With HSE06+BSE, we obtain for Mg3MoN4 [Pmn21] a binding energy E<sub>b</sub> of the lowest-energy direct exciton of 0.847 eV, an excitation energy of the lowest-lying bright excitonic state of 3.828 eV and a refractive index n at 589 nm with electron-hole interaction of 2.423.
Calculations on CClN [I4mm] (at 4 GPa) with HSE06+BSE yield a binding energy E<sub>b</sub> of the lowest-energy direct exciton of 2.101 eV, an excitation energy of the lowest-lying bright excitonic state of 5.307 eV and a refractive index n at 589 nm with electron-hole interaction of 1.782.
With HSE06+BSE, we obtain for C<sub>4</sub>H<sub>5</sub>IN<sub>2</sub>O [P-1] a binding energy E<sub>b</sub> of the lowest-energy direct exciton of 1.738 eV, an excitation energy of the lowest-lying bright excitonic state of 3.894 eV and a refractive index n at 589 nm with electron-hole interaction of 1.903.
Calculations on fluorite calcium difluoride (under uniaxial strain of +1% in the [111] direction) with HSE06+BSE yield a binding energy E<sub>b</sub> of the lowest-energy direct exciton of 1.332 eV, an excitation energy of the lowest-lying bright excitonic state of 8.240 eV and a refractive index n at 589 nm with electron-hole interaction of 1.570. In experiments on unstrained CaF2 (Fm-3m), the exciton binding energy is 1 eV (single crystal, from exciton peak to conduction band bottom, spectra accuracy about 0.6 eV, X-ray emission/quantum yield spectra). In experiments on unstrained CaF2 (fluorspar, Fm-3m), the refractive index is 1.434 (at 589 nm).